A surface Pt atom (bonded to 2 H and 9 Pt; 0.1 Å above the adsorbate-free surface's top heavy atom) beside reacted SiH4 (split into SiH (on Pt) and 3 × H (on Pt)) on bare Pt(111) slab (coverage 0.94 per nm²) was studied in PBEsol ΔSCF on r2SCAN+rVV10 geometries (remark: its lab check passed, but had no case like this; other products may be lower), where its core-level Pt 4f7/2 binding energy (from the Fermi level, calibrated to one measured line) equals 70.98 eV and its core-level Pt 4f7/2 binding-energy shift (relative to the substrate's own line) equals -0.09 eV.